formula  space group  case  functional  remark  result  lab value
orthorhombic Ag₁₃In₃  Amm2, No. 38  +1% [100] uniaxial strain  DFT-LDA  -  electronic DOS in a window of about ±0.4 eV centered on the Fermi energy 0.296 states/eV per atom  -
Y5FeAg4  P4/mmm  -  MACE-MPA-0 (machine-learned potential)  -  elastic constant C44 33.32 GPa; ν (Hill average) 0.290; v_L (polycrystal) 3.991 km/s; transverse elastic wave velocity in the polycrystal 2.171 km/s; Debye temperature from elastic wave velocities 251.7 K  -
NaV2S2O  P4/mmm  -  GGA-PBEsol  -  cell volume per atom 16.2 Å³ per atom  -
monoclinic ordered HgS₀.₂₅Se₀.₇₅  C2/m, No. 12  in the Pb₄SSe₃ lattice  GGA-PBEsol  -  electronic DOS in a window of about ±0.2 eV centered on the Fermi energy 0.440 states/eV per atom  -
hexagonal molybdenum diselenide (MoSe₂)  P-6m2, No. 187  at a pressure of 2 GPa  GFN1-xTB (tight binding)  doubtful: it relaxed to a cell whose proportions differ from the given one's by over 8%  directional harmonic mean hole mass ⟨1/m_h*⟩⁻¹ 1.460 mₑ  MoSe2 (phase not stated): hole mass 0.75 m_e (monolayer, spin-resolved, heavier of two spin-split valence bands)
Ti4Co2AgIn4  P2/m  +1.2% biaxial strain in the (001) plane  SevenNet-l3i5 (machine-learned potential)  -  E_strain 1.958 meV per atom; average in-plane stress (tensile positive) 1.436 GPa  -
trigonal Ba₃TaTi₂O₉  P-3m1, No. 164  -  SCAN  doubtful: it includes the strain energy of another functional's geometry  ΔH_f -3.44 eV per atom  -
orthorhombic Ir₄AgCu  Amm2, No. 38  +2.4% strain along [010], no Poisson relaxation  HSE  -  calculated VBM–CBM gap 0.00 eV  -